Computed values

| Formula | System | Theory | Remark | ²H quadrupole coupling constant C_Q [MHz] | Quadrupolar asymmetry |
|---|---|---|---|---|---|
| amorphous In-Zn oxide (In:Zn = 1:2) | H atom (neighbours Zn at 1.57 Å (which has 3 O), In at 1.91 Å (6 O), Zn at 2.12 Å (4 O); nearest O at 2.28 and 2.47 Å) at interstitial H (charge -1; as H on metal; nearest metals Zn at 1.6 Å, In at 1.9 Å, Zn at 2.1 Å, Zn at 2.6 Å and Zn at 3.2 Å) | r2SCAN | such values missed their lab check, which had only other elements; a learned potential made the glass; usually not the lowest form at this charge | 0.084 | 0.19 |
| amorphous phase of In-Ga-Zn-O with 1:4:1 cation stoichiometry | H atom (neighbours Zn at 1.73 Å (which has 3 O), Ga at 1.77 Å (4 O); nearest O at 2.51 and 2.59 Å) at an O vacancy holding two H (charge 0; as two H on metals; the missing O was bonded to 1 In, 1 Ga and 1 Zn; nearest metals Zn at 2.1 Å, Ga at 2.2 Å, In at 2.6 Å, Ga at 2.8 Å and Zn at 3.1 Å) | HSE06 on r²SCAN geometries | such values missed their lab check, which had only other elements; a learned potential made the glass | 0.073 | 0.06 |
| Ga-Zn-O in the amorphous phase (Ga:Zn at. ratio 1:1) | H atom (of a hydroxyl; nearest O at 0.986 and 1.61 Å; its O has Zn at 1.88 Å (which has 4 O), Zn at 1.98 Å (4 O)) at interstitial H (charge -1; as a hydroxyl; nearest metals Zn at 2.2 Å, Zn at 2.4 Å, Ga at 2.5 Å, Ga at 3.0 Å and Ga at 3.0 Å) | r2SCAN | such values missed their lab check, which had only other elements; a learned potential made the glass; metals trap two of the electrons; includes a lasting rearrangement of the glass | 0.219 | 0.10 |
| amorphous In-Ga-Zn oxide (In:Ga:Zn = 3:2:1) | H atom (neighbours In at 1.85 Å (which has 5 O), In at 1.87 Å (4 O); nearest O at 2.34 and 2.46 Å) at interstitial H (charge -1; as H on metal; nearest metals In at 1.8 Å, In at 1.9 Å, In at 2.7 Å, In at 3.0 Å and Zn at 3.2 Å) | r2SCAN | such values missed their lab check, which had only other elements; a learned potential made the glass; usually not the lowest form at this charge | 0.065 | 0.34 |
| amorphous phase of In-Ga-Zn-O with 2:1:3 cation stoichiometry | H atom (of a hydroxyl; nearest O at 0.996 and 1.66 Å; its O has Zn at 1.94 Å (which has 4 O), Zn at 2.08 Å (4 O), Zn at 2.26 Å (5 O)) at interstitial H (charge -1; as a hydroxyl; nearest metals Zn at 2.3 Å, Zn at 2.3 Å, Zn at 2.5 Å, Zn at 2.6 Å and Zn at 2.8 Å) | r2SCAN | such values missed their lab check, which had only other elements; a learned potential made the glass; metals trap two of the electrons, and in HSE06 such forms are almost never as stable as charge +1; includes a lasting rearrangement of the glass | 0.204 | 0.10 |
| Ga-Zn-O in the amorphous phase (Ga:Zn at. ratio 1:5) | H atom (neighbours Zn at 1.63 Å (which has 3 O), Zn at 1.65 Å (3 O); nearest O at 2.75 and 2.83 Å) at an O vacancy holding one H (charge -1; as H on metal; the missing O was bonded to 4 Zn; nearest metals Zn at 1.9 Å, Zn at 2.0 Å, Zn at 2.1 Å, Zn at 2.2 Å and Zn at 3.4 Å) | HSE06 on r²SCAN geometries | such values missed their lab check, which had only other elements; a learned potential made the glass; it may ionize in a larger cell; metals trap two of the electrons, and in HSE06 such forms are almost never as stable as charge +1 | 0.084 | 0.25 |
| amorphous phase of In-Ga-Zn-O with 5:1:6 cation stoichiometry | H atom (neighbours In at 1.77 Å (which has 4 O); nearest O at 2.61 and 2.74 Å) at an O vacancy holding two H (charge 0; as two H on metals; the missing O was bonded to 1 In and 2 Zn; nearest metals Zn at 1.9 Å, In at 2.1 Å, Zn at 2.1 Å, Zn at 2.8 Å and Zn at 3.0 Å) | LAK on r²SCAN geometries | such values missed their lab check, which had only other elements; a learned potential made the glass; includes a lasting rearrangement of the glass | 0.053 | 0.03 |
| amorphous In-Ga oxide (In:Ga = 1:2) | H atom (of a hydroxyl; nearest O at 0.995 and 1.69 Å; its O has Ga at 1.97 Å (which has 4 O), In at 2.21 Å (6 O), In at 2.42 Å (6 O)) at interstitial H (charge +1; as a hydroxyl; nearest metals Ga at 2.3 Å, In at 2.6 Å, In at 2.6 Å, Ga at 2.7 Å and Ga at 2.7 Å) | LAK on r²SCAN geometries | such values missed their lab check, which had only other elements; a learned potential made the glass | 0.198 | 0.04 |
| In-Zn-O in the amorphous phase (In:Zn at. ratio 2:1) | H atom (of a hydroxyl; nearest O at 0.988 and 1.77 Å; its O has In at 2.25 Å (which has 6 O), In at 2.26 Å (5 O), In at 2.39 Å (6 O)) at interstitial H (charge -1; as a hydroxyl; nearest metals In at 2.6 Å, In at 2.8 Å, In at 2.8 Å, In at 2.8 Å and In at 3.2 Å) | HSE06 on r²SCAN geometries | such values missed their lab check, which had only other elements; a learned potential made the glass; it may ionize in a larger cell; metals trap two of the electrons, and in HSE06 such forms are almost never as stable as charge +1; includes a lasting rearrangement of the glass | 0.224 | 0.01 |
| amorphous phase of In-Ga-Zn-O with 4:2:3 cation stoichiometry | H atom (neighbours Zn at 1.64 Å (which has 3 O), In at 2.03 Å (4 O); nearest O at 2.68 and 2.77 Å) at an O vacancy holding one H (charge -1; as H on metal; the missing O was bonded to 2 In and 2 Zn; nearest metals In at 1.7 Å, In at 2.1 Å, Zn at 2.3 Å, Zn at 2.3 Å and In at 3.2 Å) | r2SCAN | such values missed their lab check, which had only other elements; a learned potential made the glass; metals trap two of the electrons, and in HSE06 such forms are almost never as stable as charge +1 | 0.064 | 0.14 |
| amorphous phase of In-Ga-Zn-O with 1:3:6 cation stoichiometry | H atom (neighbours Ga at 1.58 Å (which has 3 O), Ga at 1.96 Å (4 O); nearest O at 2.42 and 2.56 Å) at interstitial H (charge -1; as H on metal; nearest metals Ga at 1.6 Å, Ga at 2.0 Å, Ga at 2.9 Å, In at 3.0 Å and Zn at 3.3 Å) | HSE06 on r²SCAN geometries | such values missed their lab check, which had only other elements; a learned potential made the glass; usually not the lowest form at this charge | 0.070 | 0.36 |
| amorphous In-Ga-Zn oxide (In:Ga:Zn = 3:1:1) | H atom (neighbours In at 1.82 Å (which has 4 O), In at 1.93 Å (5 O); nearest O at 2.64 and 2.68 Å) at an O vacancy with one H 3.9 Å away (charge +1; as H on metal; the missing O was bonded to 1 In and 3 Zn; the metals nearest to the vacant site are Zn at 2.0 Å, Zn at 2.1 Å, Zn at 2.4 Å, In at 2.5 Å and In at 3.0 Å) | r2SCAN | such values missed their lab check, which had only other elements; a learned potential made the glass | 0.062 | 0.25 |
| In-Ga-O in the amorphous phase (In:Ga at. ratio 1:1) | H atom (neighbours In at 1.73 Å (which has 4 O); nearest O at 2.33 and 2.72 Å) at an O vacancy with one H 2.5 Å away (charge -1; as H on metal; the missing O was bonded to 3 In; the metals nearest to the vacant site are In at 1.6 Å, In at 1.9 Å, In at 2.2 Å, Ga at 3.2 Å and In at 3.5 Å) | LAK on r²SCAN geometries | such values missed their lab check, which had only other elements; a learned potential made the glass; metals trap two of the electrons, and in HSE06 such forms are almost never as stable as charge +1 | 0.060 | 0.19 |
| In-Zn-O in the amorphous phase (In:Zn at. ratio 5:1) | H atom (neighbours In at 1.86 Å (which has 5 O), In at 2.03 Å (5 O); nearest O at 2.44 and 2.53 Å) at interstitial H (charge -1; as H on metal; nearest metals In at 1.9 Å, In at 2.0 Å, Zn at 2.7 Å, In at 2.9 Å and In at 3.5 Å) | LAK on r²SCAN geometries | such values missed their lab check, which had only other elements; a learned potential made the glass; usually not the lowest form at this charge; includes a lasting rearrangement of the glass | 0.061 | 0.13 |
| Ga-Zn-O in the amorphous phase (Ga:Zn at. ratio 1:2) | H atom (neighbours Ga at 1.56 Å (which has 3 O); nearest O at 2.47 and 2.56 Å) at an O vacancy with one H 3.8 Å away (charge -1; as H on metal; the missing O was bonded to 2 Ga and 1 Zn; the metals nearest to the vacant site are Zn at 1.7 Å, Ga at 1.8 Å, Zn at 2.1 Å, Zn at 2.4 Å and Zn at 2.8 Å) | r2SCAN | such values missed their lab check, which had only other elements; a learned potential made the glass; metals trap two of the electrons, and in HSE06 such forms are almost never as stable as charge +1 | 0.079 | 0.06 |
| low-density amorphous structure of InGaZnO<sub>4</sub> at 5.24 grams per cubic centimetre | H atom (neighbours Ga at 1.59 Å (which has 3 O), Zn at 1.81 Å (2 O); nearest O at 2.75 and 2.79 Å) at an O vacancy with one H 2.5 Å away (charge -1; as H on metal; the missing O was bonded to 1 In and 2 Zn; the metals nearest to the vacant site are Zn at 1.2 Å, In at 1.9 Å, Zn at 2.8 Å, Ga at 3.1 Å and Ga at 3.4 Å) | HSE06 on r²SCAN geometries | such values missed their lab check, which had only other elements; a learned potential made the glass; metals trap two of the electrons, and in HSE06 such forms are almost never as stable as charge +1 | 0.067 | 0.46 |